Computed values

Task: estimate the B3LYP-D4/C-PCM result for the second intermediate in the aqueous cleavage of the B-N bond of B(NH2)(OH)-NHB(NH2)2 (a cluster model of boron nitride) by HF2⁻ (3 further explicit waters, etchant at 1 mol/L, associative path; at this point: adduct).
Answer: boron–nitrogen separation along the bond to the leaving group 1.595 angstrom, B–F bond distance (new bond) 1.438 angstrom and angle between the newly bound group and the leaving group at the reaction center 105 degrees

Q: What does B3LYP-D4/C-PCM give for the first transition state in the aqueous cleavage of the B-N bond of B(NH2)(OH)-NHB(NH2)2 (a cluster model of boron nitride) by F⁻ (3 further explicit waters, etchant at 1 mol/L, associative path; at this point: B-F forms)?
A: The boron–nitrogen separation along the bond to the leaving group is 1.465 angstrom, the abs(ν$_{imag}$) is 225 cm^-1, the incipient B–F bond length is 1.887 angstrom and the angle between the incoming and leaving groups at the reaction center is 103 degrees.